r²SCAN gives tetragonal Li8U3N8 (#119) an average volume per atom of 13.7 Å³ per atom.